First-principles data

aminated m-HfO$_{2}$(001) with 3.8 bridging NH$_{2}$/nm² and 3.8 bridging OH/nm², reaction C4H9S* → C4H8 + S* + H* at a full inhibitor layer of butanethiol (bound by BuSH + NH2* → C4H9S* + NH3; 3.8 per nm²), 1.06 nm² periodic slab model
functional: rev-vdW-DF2//r²SCAN+rVV10
remark: r2SCAN+rVV10 missed its lab check on layers' densities and losses; a higher saddle may lie on the way; other bonds change too; the slab has a lower form
activation energy E$_{a}$: 2.85 eV

non-crystalline Ta$_{2}$O$_{5}$ with 4.7 surface OH groups per square nanometer, reaction Ru(cymene)(chd) → Ru(cymene)* + chd (Ru(cymene)(chd) = (1,3-cyclohexadiene)(p-cymene)ruthenium), supercell area 1.27 nm², p$_{gas}$ = 10 Pa
functional: transition-state theory on rev-vdW-DF2//r²SCAN+rVV10
remark: this method missed its lab check on sticking probabilities; a lower path may exist; one patch of a glass that a learned potential made; the slab has a lower form; with estimated vibrations
log10 of net reaction events per site per second at 150 °C, disregarding competing reactions: -21.7
log10 of net reaction events per site per second at 250 °C, disregarding competing reactions: -17.6
log10 of net reaction events per site per second at 350 °C, disregarding competing reactions: -14.8
log10 of net reaction events per site per second at 450 °C, disregarding competing reactions: -12.8

clean TiN(100), reaction [C4H9S]* + ZrCp(NMe2)3 → NMe2* + [C4H9S]Zr(C5H5)(NMe2)2 (ZrCp(NMe2)3 = (cyclopentadienyl)tris(dimethylamido)zirconium) at a full inhibitor layer of butanethiol (bound by BuSH → C4H9S* + ½ H2; 5.6 per nm²), less one molecule per cell,, supercell area 1.78 nm², p$_{gas}$ = 10 Pa
functional: transition-state theory on optB88-vdW//r²SCAN+rVV10
remark: not checked against measurements; from a constrained structure, not a true saddle; its electronic state is in doubt; the reference layer relaxed to a lower form; with estimated vibrations
Arrhenius activation energy of the reaction from the adsorbed state at 250 °C: 4.84 eV
log10[k(250 °C)/s⁻¹] for the adsorbed precursor state reacting: -38.5

Si(100)-(2×1), with one H on each dimer atom, carrying the product of Si-H* + Ru(tmm)(CO)3 → Si-Ru(CO)3(tmm·H)*, H2 adsorbed, supercell area 1.18 nm², p$_{gas}$ = 10 Pa
functional: transition-state theory on r²SCAN+rVV10
remark: not checked against measurements; the precursor's own reaction is doubtful
log10(equilibrium coverage) of the molecularly adsorbed species at 250 °C, as a fraction of sites and with reactions neglected: -7.1

hydroxylated monoclinic ZrO2(-111), with 4.5 bridging OH per nm², carrying the product of O-H* + MoO2(acac)2 → O-MoO2(acac)* + Hacac, reaction MoO2(acac)* + H2 → (MoO2(acac)·H2)* (with its H-H bond parted), 1.33 nm² periodic slab model
functional: ωB97M-V//r²SCAN+rVV10
remark: not checked against measurements; its electronic state is in doubt
reaction energy from the separated reactants to the adsorbed products: -0.70 eV

bare Ta(110), reaction Ru(tmm)(CO)3 → C7H5O3Ru* + H* (by C-H scission; Ru(tmm)(CO)3 = tricarbonyl(trimethylenemethane)ruthenium), 1.23 nm² cell
functional: r²SCAN+rVV10
partial charge of the reacting C atom at the transition state from Bader analysis: -0.64 e
partial charge of the reacting H atom at the transition state from Bader analysis: -0.22 e

amorphous Si$_{3}$N$_{4}$ with surface densities of 4.3 NH$_{2}$ and 4.3 NH per nm², reaction N-[C6H12BO2]* + Ru(EtCp)2 → N-Ru(EtCp)* + [C6H12BO2]EtCp (Ru(EtCp)2 = bis(ethylcyclopentadienyl)ruthenium) at a full inhibitor layer of pinacolborane (bound by HBpin + H* → BC6H12O2* + H2; 1.7 per nm²), less one molecule per cell,, supercell area 1.16 nm², p$_{gas}$ = 10 Pa
functional: transition-state theory on rev-vdW-DF2//r²SCAN+rVV10
remark: not checked against measurements; from a constrained structure, not a true saddle; its edge-sharing tetrahedra may be unusually reactive; one patch of a glass that a learned potential made; the final products' energy is unknown; the slab has a lower form; with estimated vibrations
log10 of net reaction events per site per second at 150 °C, disregarding competing reactions: -61.1
log10 of net reaction events per site per second at 250 °C, disregarding competing reactions: -49.7
log10 of net reaction events per site per second at 350 °C, disregarding competing reactions: -42.0

Mo(110) with a (2×1) array of threefold-coordinated O adatoms at a coverage of 0.5 ML, bis(ethylcyclopentadienyl)ruthenium adsorbed on a full inhibitor layer of aniline (bound by aniline → C6H6N* + ½ H2; 3.9 per nm²), less one molecule per cell,, 1.82 nm² periodic slab model
functional: transition-state theory on rev-vdW-DF2//r²SCAN+rVV10
remark: not checked against measurements; with estimated vibrations
decadic logarithm of the molecular desorption rate constant in s⁻¹ at 150 °C: 12.2

wurtzite CoO(0001) with 5.7 bridging OH per nm² (a model of cobalt's native oxide), carrying the product of MoOF4 → MoOF3* + F*, reaction MoOF3* + H2 → MoHF3(OH)*, 1.40 nm² periodic slab model
functional: r²SCAN+rVV10
remark: the precursor's own reaction is doubtful
length of the new H-O bond in the product: 0.96 angstrom
length of the new Mo-H bond in the product: 1.74 angstrom

bare Co(0001) slab, reaction [C2H3O2]* + CoCp2 → C5H5* + [C2H3O2]Co(C5H5)* (CoCp2 = bis(cyclopentadienyl)cobalt) at a full inhibitor layer of acetic acid (bound by AcOH → C2H3O2* + ½ H2; 6.8 per nm²), less one molecule per cell,, 1.47 nm² periodic slab model
functional: r²SCAN+rVV10
remark: not checked against measurements; an unconfirmed saddle; its electronic state is in doubt
reaction barrier from the adsorbed state: 1.08 eV

bare C54-TiSi2(001), H2O adsorbed on a full inhibitor layer of bis(dimethylamino)dimethylsilane (bound by SiMe2(NMe2)2 → SiC4H12N* + C2H6N*; 1.3 per nm²), 1.57 nm² cell, gas at 10 Pa
functional: transition-state theory on optB88-vdW//r²SCAN+rVV10
remark: r2SCAN+rVV10 missed its lab check on layers' densities and losses; the slab has a lower form
log10(equilibrium coverage) of the molecularly adsorbed species at 250 °C, as a fraction of sites and with reactions neglected: -5.2

bare W(110) slab, MoCl5 adsorbed on a full inhibitor layer of 1-octanethiol (bound by OctSH → C8H17S* + ½ H2; 6.1 per nm²), less one molecule per cell,, supercell area 1.48 nm², p$_{gas}$ = 10 Pa
functional: transition-state theory on rev-vdW-DF2//r²SCAN+rVV10
remark: not checked against measurements; it binds more strongly between the inhibitors; the adsorbed precursor is ionized, so this holds only at about one per cell; with estimated vibrations
log10(equilibrium coverage) of the molecularly adsorbed species at 400 °C, as a fraction of sites and with reactions neglected: -6.5

α-cristobalite SiO$_{2}$(101) slab terminated by single silanols at a coverage of 4.9 nm⁻², reaction O-H* + Mo(PhEt)2 → O-Mo(PhEt)(PhEt·H)* (Mo(PhEt)2 = bis(ethylbenzene)molybdenum), 1.63 nm² periodic slab model
functional: ωB97M-V//r²SCAN+rVV10
remark: r2SCAN+rVV10 missed its lab check on barriers; a lower path may exist
reaction barrier from the adsorbed state: 1.80 eV
apparent barrier (transition state vs. separated reactants): 0.69 eV

bare Ru(0001), reaction Hf(NMe2)4 → C8H23HfN4* + H* (by C-H scission; Hf(NMe2)4 = tetrakis(dimethylamido)hafnium) at a full inhibitor layer of 1-hexene (bound by BuCHCH2 → C6H11* + ½ H2; 4.4 per nm²), less one molecule per cell,, 1.57 nm² cell, gas at 10 Pa
functional: transition-state theory on r²SCAN+rVV10
remark: not checked against measurements; with estimated vibrations
Arrhenius activation energy of the reaction from the adsorbed state at 250 °C: 0.97 eV
log10(A / s⁻¹) for the reaction from the adsorbed state at 250 °C: 8.6
log10[k(250 °C)/s⁻¹] for the adsorbed precursor state reacting: -0.7
log k$_{b}$ (base 10, backward reaction, s⁻¹) at 250 °C: 6.7
base-10 logarithm of the reactive sticking coefficient, 250 °C: -10.7

hydroxylated hexagonal La$_{2}$O$_{3}$(0001) (10.0 OH/nm²), reaction O-H* + Ru(EtCp)2 → O-Ru(EtCp)* + EtCpH (Ru(EtCp)2 = bis(ethylcyclopentadienyl)ruthenium) at a full inhibitor layer of aniline (bound by aniline + OH* → C6H6N* + H2O; 3.3 per nm²), less one molecule per cell,, 1.20 nm² periodic slab model
functional: r²SCAN+rVV10
remark: not checked against measurements; the slab has a lower form; the surface has many forms, and lower ones may exist
apparent barrier (transition state vs. separated reactants): 1.80 eV
reaction barrier from the adsorbed state: 2.75 eV
ΔE$_{TS}$ = E$_{TS}$(with inhibitor) − E$_{TS}$(without inhibitor), best site on each surface: 0.50 eV

bare Cu(111) slab, H2O adsorbed on a full inhibitor layer of isopropanol (bound by iPrOH → C3H7O* + ½ H2; 3.4 per nm²), 1.48 nm² periodic slab model
functional: optB88-vdW//r²SCAN+rVV10
remark: r2SCAN+rVV10 missed its lab check on layers' densities and losses
molecular adsorption energy (negative if bound): -0.34 eV

bare TaN(100) (cubic, distorted), reaction Ru(acac)3 → Ru(acac)2* + acac* (Ru(acac)3 = tris(acetylacetonato)ruthenium), 1.54 nm² periodic slab model
functional: r²SCAN+rVV10
remark: not checked against measurements; a structure isn't fully relaxed; its electronic state is in doubt; the ideal slab's distortion is peculiar to this cell
reaction energy from the separated reactants to the adsorbed products, with the surface annealed: -8.73 eV

OH-terminated a-MoO$_{3}$ (4.1 OH/nm²) as a model for molybdenum native oxide, reaction O-H* + Hf(NMe2)4 → O-Hf(NMe2)3* + HNMe2 (Hf(NMe2)4 = tetrakis(dimethylamido)hafnium) at a full inhibitor layer of bis(dimethylamino)dimethylsilane (bound by SiMe2(NMe2)2 + H* → SiC4H12N* + C2H7N; 2.0 per nm²), less one molecule per cell,, supercell area 1.46 nm², p$_{gas}$ = 10 Pa
functional: transition-state theory on optB88-vdW//r²SCAN+rVV10
remark: not checked against measurements; from a constrained structure, not a true saddle; its electronic state is in doubt; one patch of a glass that a learned potential made; with estimated vibrations
Arrhenius activation energy of the reaction from the adsorbed state at 250 °C: 0.33 eV
log10[k(250 °C)/s⁻¹] for the adsorbed precursor state reacting: 10.4
log k$_{b}$ (base 10, backward reaction, s⁻¹) at 250 °C: 1.3
base-10 logarithm of the reactive sticking coefficient, 250 °C: 0.0

a-Si$_{2}$N$_{2}$O with NH$_{2}$, OH and NH surface densities of 1.7, 3.4 and 3.4 nm⁻², reaction N-H* + Ru(dmbd)(CO)3 → N-Ru(CO)3(dmbd·H)* (Ru(dmbd)(CO)3 = tricarbonyl(2,3-dimethylbutadiene)ruthenium), 1.18 nm² periodic slab model
functional: ωB97M-V//r²SCAN+rVV10
remark: r2SCAN+rVV10 missed its lab check on barriers; a lower path may exist; its edge-sharing tetrahedra may be unusually reactive; one patch of a glass that a learned potential made; the slab has a lower form
reaction barrier from the adsorbed state: 2.12 eV
apparent barrier (transition state vs. separated reactants): 1.22 eV

bare tetragonal W$_{2}$N(001) in the β-Mo$_{2}$N structure, MoO2Cl2 adsorbed on a full inhibitor layer of (dimethylamino)trimethylsilane (bound by SiMe3(NMe2) → SiC5H14N* + ½ H2; 2.0 per nm²), less one molecule per cell,, 1.46 nm² periodic slab model
functional: r²SCAN+rVV10
remark: not checked against measurements; a better pose may have been missed; its electronic state is in doubt; the slab has a lower form
molecular adsorption energy (negative if bound): -6.07 eV

CoSi$_{2}$(111) terminating in a Si-Co-Si sandwich layer, without adsorbates, MoCl5 adsorbed, 1.10 nm² periodic slab model
functional: transition-state theory on optB88-vdW//r²SCAN+rVV10
remark: not checked against measurements; a lower, reacted state exists
Arrhenius desorption activation energy of the intact molecule at 250 °C: 2.22 eV
decadic logarithm of the molecular desorption rate constant in s⁻¹ at 150 °C: -8.0
decadic logarithm of the molecular desorption rate constant in s⁻¹ at 250 °C: -3.0
decadic logarithm of the molecular desorption rate constant in s⁻¹ at 350 °C: 0.5
decadic logarithm of the molecular desorption rate constant in s⁻¹ at 450 °C: 2.9

Si0.5Ge0.5(100)-(2×1), with one H on each dimer atom versus methylated amorphous SiO2 (a model of SiOCH), with 2.8 Si-CH3 and 1.4 OH per nm², initial uptake of tricarbonyl(2,3-dimethylbutadiene)ruthenium with no inhibitor, precursor pressure of 10 Pa
functional: transition-state theory on r²SCAN+rVV10 (no better than guessing on published processes)
remark: this method missed its lab check on sticking probabilities; first steps on ideal surfaces, not a film's selectivity; one patch of a glass that a learned potential made; the limits are for a further step that takes 1 s or no time; the slab may have a lower form; this approach missed its lab check on selectivity; uptake on H-terminated SiGe may be too low; uptake on SiOCH may be too low
lower-bound Δlog₁₀(uptake rate) at 250 °C (H-terminated SiGe minus SiOCH): -2.8
lower-bound Δlog₁₀(uptake rate) at 350 °C (H-terminated SiGe minus SiOCH): -2.3
upper limit of log10 uptake-rate selectivity for H-terminated SiGe over SiOCH at 250 °C: -1.2
upper limit of log10 uptake-rate selectivity for H-terminated SiGe over SiOCH at 350 °C: 0.4

amorphous Al2O3 with 7.2 OH per nm², reaction MoCl5 → MoCl4* + Cl* at a full inhibitor layer of FC6H4NH2 (bound by FC6H4NH2 + OH* → C6H5NF* + H2O; 3.6 per nm²), less one molecule per cell,, 1.11 nm² cell
functional: r²SCAN+rVV10
remark: not checked against measurements; an unconfirmed saddle; one patch of a glass that a learned potential made; the slab has a lower form
apparent barrier (transition state vs. separated reactants): -0.71 eV
reaction barrier from the adsorbed state: 0.84 eV
ΔE$_{TS}$ = E$_{TS}$(with inhibitor) − E$_{TS}$(without inhibitor), best site on each surface: 1.05 eV

Cu2O(100) with 5.6 bridging OH per nm² (a model of copper's native oxide), carrying the product of O-H* + Ru(EtCp)(NC4H4) → O-Ru(EtCp)* + pyrrole, H2 adsorbed, 1.43 nm² periodic slab model
functional: transition-state theory on HSE06-D3(BJ)//r²SCAN+rVV10
remark: not checked against measurements; the precursor's own reaction is doubtful
Arrhenius desorption activation energy of the intact molecule at 250 °C: 0.05 eV
decadic logarithm of the molecular desorption rate constant in s⁻¹ at 150 °C: 12.6
decadic logarithm of the molecular desorption rate constant in s⁻¹ at 250 °C: 12.7
decadic logarithm of the molecular desorption rate constant in s⁻¹ at 350 °C: 12.8
decadic logarithm of the molecular desorption rate constant in s⁻¹ at 450 °C: 12.8